First-principles data

compound; case; functional; remark; energy relative to AbC AccA stacking [meV per unit cell]; interlayer spacing between the facing atomic planes [Å]
bilayer of GaSe-type Ga2SeTe (Te-Ga-Ga-Se from the bottom) on SnSe2 midway between AbC AccA and AbC BaaB stacking; site order bottom to top, uppercase = anion, coherently strained layers; rev-vdW-DF2; "not checked against measurements; rough, as the gap is nearly or fully closed; sensitive to the choice of valence shells"; 27.43; 3.325